First-principles data

r²SCAN+rVV10 gives tetragonal Re4Cr3 (No. 139) a DOS near EF (about ±0.2 eV) of 0.948 states/eV per atom.
r2SCAN predicts that orthorhombic ZrPbO3 (No. 38) has a calculated smallest direct gap of 3.372 eV.
rev-vdW-DF2 gives trigonal VHf3Se7Te (No. 156) a magnetization M of 0.09 Bohr magnetons per atom.
TASK predicts that rhombohedral Hg2Cd2MgS5 (No. 160) (under 6 GPa pressure) has a calculated smallest direct gap of 1.643 eV.
MACE-MPA-0 (machine-learned potential) predicts that orthorhombic Al4Ru5Ti3 (No. 25) has a lowest optical-branch frequency at the BZ center (negative for an imaginary mode) of -60.94 1/cm.
GW (G0W0 from HSE06) predicts that Li6PO5I (F-43m) (+2% biaxial strain in the (001) plane) has a calculated energy gap of 8.19 eV.
PET-OMat-S (machine-learned potential) predicts that cubic Zn2SiSe4 (No. 227) has an atomic volume of 21.8 A^3/atom.
PET-MAD-S 1.6 (machine-learned potential) gives hexagonal Sn2Ta6As (No. 189) (remark: without LO-TO splitting) a highest Γ-point phonon frequency of 278 1/cm.